{"compound": "Ti₃Ta₂NbCu₃Ru₃", "space_group": "Cmm2", "method": "optB86b-vdW", "DOS near EF (about ±0.4 eV) [states/eV per atom]": 0.713}
{"compound": "Na₄BaBi₂", "space_group": "R3̄m", "method": "DFT (PBEsol)", "volume [A^3/atom]": 32.3}
{"compound": "NaAl₂S₃I", "space_group": "Cm", "system": "-2.25% biaxial strain parallel to (001), zero out-of-plane strain", "method": "r2SCAN+rVV10", "energy difference ΔE with respect to the unstrained lattice [meV/atom]": 7.141, "direction-averaged in-plane stress σip (positive for tension) [GPa]": -2.056}
{"compound": "MgTlInZnF6", "space_group": "F-43m", "method": "HISS+SOC", "S-wave velocity of the polycrystalline material [km s⁻¹]": 2.359, "θD from the mean sound velocity [K]": 326.9}
{"compound": "Mg₄SnSSe₄", "space_group": "R3m", "method": "PET-MAD-S 1.6 (machine-learned potential)", "C44 [GPa]": 43.90, "Poisson's ratio (Hill)": 0.232, "longitudinal wave velocity of the polycrystalline aggregate [km s⁻¹]": 5.221, "S-wave velocity of the polycrystalline material [km s⁻¹]": 3.086, "θD from the mean sound velocity [K]": 366.8}
{"compound": "zinc-blende BeS", "space_group": "F-43m", "method": "WC", "volume [A^3/atom]": 14.3}
{"compound": "NbPd₆Sn", "space_group": "P4/mmm", "method": "DFT (PBEsol)", "min. optical phonon freq. at Γ (imag. as negative) [cm⁻¹]": 92.90, "ρab (phonon-limited, 300 K) [micro-ohm cm]": 35.45, "ρph(300 K) along c [micro-ohm cm]": 35.91, "electron-phonon mass enhancement parameter λ": 0.261, "conduction-electron mean free path at 300 K [nm]": 6.464}
{"compound": "Cu2ZnGeTe4", "space_group": "I-4", "system": "+2% uniaxial strain along [100]", "method": "vdW-DF3-opt2", "min. optical phonon freq. at Γ (imag. as negative) [cm⁻¹]": 49.39}
{"compound": "TaNb3V4Al4", "space_group": "Pmm2", "system": "+1% biaxial strain in the (001) plane", "method": "optB86b-vdW", "DOS near EF (about ±0.4 eV) [states/eV per atom]": 0.913}
{"compound": "Li₂HOCl", "space_group": "P4mm", "method": "MS1", "directional harmonic mean hole mass ⟨1/mh*⟩⁻¹ [m₀]": 1.424}
{"compound": "Pt₂Cu₂InSn", "space_group": "I4mm", "method": "MACE-MPA-0 (machine-learned potential)", "min. optical phonon freq. at Γ (imag. as negative) [cm⁻¹]": 66.16}
{"compound": "NaLa2TaO6", "space_group": "P21/c", "system": "-1.6% biaxial strain in the (010) plane", "method": "r2SCAN meta-GGA", "energy difference ΔE with respect to the unstrained lattice [meV/atom]": 4.064, "direction-averaged in-plane stress σip (positive for tension) [GPa]": -2.995}
{"compound": "Ga₃AlP₂Sb₂", "space_group": "P3m1", "method": "r2SCAN meta-GGA", "formation energy [eV atom⁻¹]": -0.33}
{"compound": "CdBeSeTe", "space_group": "Pmm2", "method": "r2SCAN meta-GGA", "mass per unit volume [g/cm³]": 5.354, "mean nearest-neighbour distance [Å]": 2.446, "lattice constant a [Å]": 4.054, "cell parameter along the b axis [Å]": 4.140, "lattice parameter c [Å]": 6.062, "average of the 4 shortest interatomic distances from the Be site [Å]": 2.401}
{"compound": "LaBiO₂I₂", "space_group": "P4mm", "method": "DFT (PBEsol)", "formation energy [eV atom⁻¹]": -2.03}
{"compound": "Cu₂Al₃", "space_group": "P3̄m1", "method": "HSE03", "calculated band gap [eV]": 0.00}